Task: estimate the HSE06 result for substitutional platinum neighboring interstitial oxygen in silicon-I (charge +1, spin 1/2, about Cs symmetry, nucleus: Pt with 4 Si at 2.33 to 2.37 Å, part of the defect and with the most spin) (remark: transition-metal guests' couplings missed their lab check; probably depends on the cell's size; the orbital term is left out, and may be large).
Answer: axial ¹⁹⁵Pt hyperfine coupling b (A∥ = a + 2b) 203 MHz